First-principles data

[rVV10] BaSrGe4Sb4 (P2/m): G_VRH = 21.03 GPa, Hill-averaged Young's modulus = 52.86 GPa, Hill-averaged Poisson ratio = 0.257
[DFT-PBEsol] InAl₂GaAs₂Sb₂ (Pm): G_VRH = 29.22 GPa, Hill-averaged Young's modulus = 74.82 GPa, max. Γ phonon freq. (computed cell) = 350.1 cm⁻¹, mixing energy relative to InGa₃As₂Sb₂ and InAl₃As₂Sb₂ in the Pm structure = 3.419 meV/atom, Hill-averaged Poisson ratio = 0.280, hardness (Vickers, empirical estimate) = 4.412 GPa
[SevenNet-0 (machine-learned potential)] strontium monoaluminate (Pnma): G_VRH = 88.38 GPa, Hill-averaged Young's modulus = 223.6 GPa, Hill-averaged Poisson ratio = 0.265, polycrystalline longitudinal sound velocity = 7.708 km/s, S-wave velocity of the polycrystalline material = 4.357 km/s, Debye temperature from elastic constants = 659.4 K
[SevenNet-0 (machine-learned potential)] YRhSi (P4/nmm): G_VRH = 37.81 GPa, Hill-averaged Young's modulus = 100.3 GPa, elastic stiffness coefficient c11 = 160.3 GPa, elastic stiffness coefficient c12 = 93.53 GPa, elastic stiffness coefficient c13 = 68.93 GPa, elastic stiffness coefficient c33 = 112.4 GPa